crystal & system & method & remark & ¹⁷O quadrupolar coupling constant C_Q [MHz] & asymmetry parameter η of the electric field gradient tensor \\
\hline
melt-quenched amorphous InGaZnO$_{4}$ (quench rate 270 K/ps) & O atom (neighbours Zn at 1.91 Å (which has 4 O), In at 2.11 Å (5 O), In at 2.15 Å (3 O); 3.48 Å from the defect) at an O vacancy holding one H (charge -1; as H on metal; the missing O was bonded to 2 In and 1 Ga; nearest metals Zn at 1.7 Å, In at 2.0 Å, In at 2.5 Å, Zn at 3.0 Å and Ga at 3.5 Å) & r2SCAN & such values missed their lab check; a learned potential made the glass; it may ionize in a larger cell; metals trap two of the electrons, and in HSE06 such forms are almost never as stable as charge +1 & 5.11 & 0.44 \\